DFT results

BiOCl on Sb2Te3 was studied in r2SCAN+rVV10, where its areal binding energy equals 12.3 meV Å⁻², its interface spacing equals 3.46 Å and its dipole-induced potential step at the interface equals -0.0319 eV.
Within r2SCAN+rVV10, the BN/In2Se3-tet vdW heterojunction is found to have an areal binding energy of 13.8 meV Å⁻², an interface spacing of 3.55 Å and a dipole-induced potential step at the interface of -0.109 eV.
the GaS/GeSe vdW heterojunction was studied in r2SCAN+rVV10, where its areal binding energy equals 15.8 meV Å⁻², its interface spacing equals 3.45 Å and its dipole-induced potential step at the interface equals -0.0631 eV.
the GaS/Bi2Te2S vdW heterojunction was studied in r2SCAN+rVV10, where its areal binding energy equals 13.0 meV Å⁻², its interface spacing equals 3.51 Å and its dipole-induced potential step at the interface equals -0.0378 eV.
Within r2SCAN+rVV10, the MoSeS/SnSe2 vdW heterojunction is found to have an areal binding energy of 15.1 meV Å⁻², an interface spacing of 3.39 Å and a dipole-induced potential step at the interface of 0.0613 eV.
Within r2SCAN+rVV10, the GeBi2Te4/In2Se3-tet vdW heterojunction is found to have an areal binding energy of 13.0 meV Å⁻², an interface spacing of 3.59 Å and a dipole-induced potential step at the interface of 0.000237 eV.
PbI2 on WSeTe was studied in r2SCAN+rVV10, where its areal binding energy equals 11.9 meV Å⁻², its interface spacing equals 3.85 Å and its dipole-induced potential step at the interface equals -0.0108 eV.
Within r2SCAN+rVV10, the BiOBr/ZrS2 vdW heterojunction is found to have an areal binding energy of 12.1 meV Å⁻², an interface spacing of 3.36 Å and a dipole-induced potential step at the interface of -0.0750 eV.
the MoxW1−xS2 (x = 0.75)/PtSeS vdW heterojunction was studied in r2SCAN+rVV10, where its areal binding energy equals 16.0 meV Å⁻², its interface spacing equals 3.36 Å and its dipole-induced potential step at the interface equals -0.0263 eV.
the PbI2/BiTeCl vdW heterojunction was studied in r2SCAN+rVV10, where its areal binding energy equals 8.27 meV Å⁻² and its interface spacing equals 3.49 Å.
Within r2SCAN+rVV10, the SrFI/arsenene vdW heterojunction is found to have an areal binding energy of 9.59 meV Å⁻², an interface spacing of 3.82 Å and a dipole-induced potential step at the interface of -0.105 eV.
HfSeS on PdSe2 was studied in r2SCAN+rVV10, where its areal binding energy equals 13.8 meV Å⁻², its interface spacing equals 3.25 Å and its dipole-induced potential step at the interface equals 0.0439 eV.
the ScOBr/WSTe vdW heterojunction was studied in r2SCAN+rVV10, where its areal binding energy equals 12.7 meV Å⁻², its interface spacing equals 3.71 Å and its dipole-induced potential step at the interface equals -0.0404 eV.
CdBr2 on In2Se3-oct was studied in r2SCAN+rVV10, where its areal binding energy equals 10.4 meV Å⁻², its interface spacing equals 3.57 Å and its dipole-induced potential step at the interface equals -0.0653 eV.
Within r2SCAN+rVV10, the SiH/MoSi2N4 vdW heterojunction is found to have an areal binding energy of 11.1 meV Å⁻², an interface spacing of 2.61 Å and a dipole-induced potential step at the interface of 0.0567 eV.
HfS2 on SnSb2Te4 was studied in r2SCAN+rVV10 (remark: unreliable, as it has next to no gap), where its areal binding energy equals 14.2 meV Å⁻², its interface spacing equals 3.46 Å and its dipole-induced potential step at the interface equals 0.244 eV.
Within r2SCAN+rVV10, the CF/GaTe vdW heterojunction is found to have an areal binding energy of 12.1 meV Å⁻² and an interface spacing of 3.33 Å.
Within r2SCAN+rVV10, the MoxW1−xS2 (x = 0.25)/WS2 vdW heterojunction is found to have an areal binding energy of 18.0 meV Å⁻², an interface spacing of 3.41 Å and a dipole-induced potential step at the interface of 0.0135 eV.
the BiTeCl/In2Se3-oct vdW heterojunction was studied in r2SCAN+rVV10, where its areal binding energy equals 10.2 meV Å⁻², its interface spacing equals 3.35 Å and its dipole-induced potential step at the interface equals -0.0466 eV.
the HfNCl/ZrNI vdW heterojunction was studied in r2SCAN+rVV10, where its areal binding energy equals 13.9 meV Å⁻², its interface spacing equals 3.57 Å and its dipole-induced potential step at the interface equals -0.0395 eV.
Within r2SCAN+rVV10, the WTeS/ZrS2 vdW heterojunction is found to have an areal binding energy of 15.6 meV Å⁻², an interface spacing of 3.33 Å and a dipole-induced potential step at the interface of -0.0482 eV.
Within r2SCAN+rVV10, the WTe2/phosphorene vdW heterojunction is found to have an areal binding energy of 18.8 meV Å⁻², an interface spacing of 3.67 Å and a dipole-induced potential step at the interface of -0.151 eV.
Within r2SCAN+rVV10, the TiNBr/SiH vdW heterojunction (remark: unreliable, as it has next to no gap) is found to have an areal binding energy of 7.68 meV Å⁻², an interface spacing of 2.75 Å and a dipole-induced potential step at the interface of 0.323 eV.
Within r2SCAN+rVV10, PtSe2 on Bi2Se3 is found to have an areal binding energy of 14.3 meV Å⁻², an interface spacing of 3.38 Å and a dipole-induced potential step at the interface of -0.0236 eV.